Computed values

We ran transition-state theory on HSE06-D3(BJ)//r2SCAN+rVV10 on 1,3-diisopropylimidazol-2-ylidene adsorbed on a-SiO2 slab with 4.1 surface OH per nm² (supercell area of 1.45 nm²) (remark: not checked against measurements; one patch of a glass that a learned potential made; the slab has a lower form) and found that its Arrhenius activation energy of molecular desorption (250 °C) is 1.58 eV, its log10 of the rate constant of molecular desorption in s⁻¹ (150 °C) is -0.5, its log10 of the rate constant of molecular desorption in s⁻¹ (250 °C) is 3.1, its log10 of the rate constant of molecular desorption in s⁻¹ (350 °C) is 5.5 and its log10 of the rate constant of molecular desorption in s⁻¹ (450 °C) is 7.3.
When tetraisopropoxohafnium adsorbed on a full inhibitor layer of acetic acid (bound by AcOH + NH2* → C2H3O2* + NH3; 4.3 per nm²), less one molecule per cell, on a-Si3N4 surface bearing 4.3 NH2 groups and 4.3 NH groups per nm² (supercell area of 1.16 nm²) is calculated with transition-state theory on r2SCAN+rVV10 (remark: not checked against measurements; crowded by its periodic images; one patch of a glass that a learned potential made; the slab has a lower form; with estimated vibrations), the Arrhenius activation energy of molecular desorption (250 °C) is 1.37 eV, the log10 of the prefactor of molecular desorption in s⁻¹ (250 °C) is 23.3, the log10 of the rate constant of molecular desorption in s⁻¹ (150 °C) is 7.0, the log10 of the rate constant of molecular desorption in s⁻¹ (250 °C) is 10.1 and the log10 of the rate constant of molecular desorption in s⁻¹ (350 °C) is 12.2.
We ran transition-state theory on rev-vdW-DF2//r2SCAN+rVV10 on MoCl5 adsorbed on a-Al2O3 slab with 7.2 surface OH per nm² (supercell area of 1.11 nm²) (remark: not checked against measurements; includes a rearrangement of the surface; one patch of a glass that a learned potential made; the reference surface relaxed to a lower form; the slab has a lower form) and found that its Arrhenius activation energy of molecular desorption (250 °C) is 1.56 eV, its log10 of the rate constant of molecular desorption in s⁻¹ (150 °C) is -0.9, its log10 of the rate constant of molecular desorption in s⁻¹ (250 °C) is 2.7, its log10 of the rate constant of molecular desorption in s⁻¹ (350 °C) is 5.1 and its log10 of the rate constant of molecular desorption in s⁻¹ (450 °C) is 6.8.
We ran transition-state theory on r2SCAN+rVV10 on HfCl4 adsorbed on a full inhibitor layer of aniline (bound by aniline → C6H6N* + ½ H2; 2.6 per nm²), less one molecule per cell, on pristine Mo(110) (supercell area of 1.54 nm²) (remark: not checked against measurements; with estimated vibrations) and found that its Arrhenius activation energy of molecular desorption (250 °C) is 2.79 eV, its log10 of the prefactor of molecular desorption in s⁻¹ (250 °C) is 17.1, its log10 of the rate constant of molecular desorption in s⁻¹ (150 °C) is -16.2, its log10 of the rate constant of molecular desorption in s⁻¹ (250 °C) is -9.8 and its log10 of the rate constant of molecular desorption in s⁻¹ (350 °C) is -5.5.
We ran transition-state theory on optB88-vdW//r2SCAN+rVV10 on methoxo(methyl)bis(methylcyclopentadienyl)hafnium adsorbed on a full inhibitor layer of trimethoxy(propyl)silane (bound by Si(nPr)(OMe)3 → SiC6H15O3* + ½ H2; 1.9 per nm²) on bare Ru(0001) (1.57 nm² cell) (remark: not checked against measurements; with estimated vibrations) and found that its Arrhenius activation energy of molecular desorption (250 °C) is 0.89 eV, its log10 of the rate constant of molecular desorption in s⁻¹ (150 °C) is 8.2, its log10 of the rate constant of molecular desorption in s⁻¹ (250 °C) is 10.2 and its log10 of the rate constant of molecular desorption in s⁻¹ (350 °C) is 11.6.
We ran transition-state theory on HSE06-D3(BJ)//r2SCAN+rVV10 on HfCl4 adsorbed on a full inhibitor layer of iodoethane (bound by EtI → C2H5* + I*; 1.7 per nm²) on amorphous HfO2 with 6.7 OH per nm² (1.19 nm² cell) (remark: not checked against measurements; one patch of a glass that a learned potential made; with estimated vibrations) and found that its Arrhenius activation energy of molecular desorption (250 °C) is 1.89 eV, its log10 of the rate constant of molecular desorption in s⁻¹ (150 °C) is -4.3, its log10 of the rate constant of molecular desorption in s⁻¹ (250 °C) is 0.0 and its log10 of the rate constant of molecular desorption in s⁻¹ (350 °C) is 2.9.
We ran transition-state theory on optB88-vdW//r2SCAN+rVV10 on methanethiol adsorbed on pristine W(110) (supercell area of 1.13 nm²) (remark: not checked against measurements) and found that its Arrhenius activation energy of molecular desorption (250 °C) is 1.45 eV, its log10 of the rate constant of molecular desorption in s⁻¹ (150 °C) is 0.1, its log10 of the rate constant of molecular desorption in s⁻¹ (250 °C) is 3.4, its log10 of the rate constant of molecular desorption in s⁻¹ (350 °C) is 5.6 and its log10 of the rate constant of molecular desorption in s⁻¹ (450 °C) is 7.2.
When bis(ethylcyclopentadienyl)ruthenium adsorbed on a full inhibitor layer of butyltrihydroxysilane (bound by Si(nBu)(OH)3 → SiC4H11O3* + ½ H2; 5.6 per nm²), less one molecule per cell, on clean TiN(100) surface (supercell area of 1.78 nm²) is calculated with transition-state theory on optB88-vdW//r2SCAN+rVV10 (remark: not checked against measurements; with estimated vibrations), the Arrhenius activation energy of molecular desorption (250 °C) is 0.75 eV, the log10 of the rate constant of molecular desorption in s⁻¹ (150 °C) is 9.3, the log10 of the rate constant of molecular desorption in s⁻¹ (250 °C) is 11.0 and the log10 of the rate constant of molecular desorption in s⁻¹ (350 °C) is 12.2.